{"compound": "m-zirconium dioxide", "system": "Pt incorporated on the Zr sublattice", "method": "r2SCAN with HSE06 band edges", "zero-phonon energy for electron capture at a centre of charge -1 [eV]": 2.72, "E_rel (e⁻ capture at q = -1) [eV]": 2.49, "mean energy of the phonons coupled to electron capture by a center of charge -1 [meV]": 29, "classical activation energy for non-radiative electron capture by a centre of charge -1 [eV]": 0.01}
{"compound": "a-InGaZnO4 obtained at a quenching rate of 270 K ps⁻¹", "system": "O atom (bonded to 1 In, 2 Ga and 1 Zn; 3.15 Å from the defect) at an O vacancy holding one H (charge +1; as H on metal; the missing O was bonded to 2 In and 2 Ga; nearest metals Ga at 1.9 Å, In at 2.2 Å, Ga at 2.6 Å, In at 2.8 Å and In at 3.5 Å)", "method": "HSE06 on r2SCAN geometries", "remark": "such values missed their lab check; a learned potential made the glass", "electric quadrupole coupling constant C_Q of the O-17 nucleus [MHz]": -2.70}
{"compound": "Ti-substituted ZrO2 with the tetragonal P42/nmc structure and an Ti cation fraction of 12.5%", "system": "epitaxially strained to the (001) plane of the polar phase at +2% biaxial strain, in its own lowest-energy orientation, single Zr28Ti4O64 SQS", "method": "r2SCAN+rVV10", "remark": "the tetragonal cell is distorted, and is tetragonal only on average", "density (ρ) [g cm⁻³]": 5.679, "effective polar vibrational mode frequency [cm-1]": 241}
{"compound": "Al(N(CH3)2)(Me-amd) adsorbed on Al/Rh-terminated RhAl(110)", "system": "Me-amd: N,N'-dimethylacetamidinate", "method": "optB88-vdW//rev-vdW-DF2", "remark": "the same calculation in rev-vdW-DF2 missed its lab check", "formation energy (reference phases: Al(s), CH4(g), NH3(g), H2(g)) [eV]": 2.14}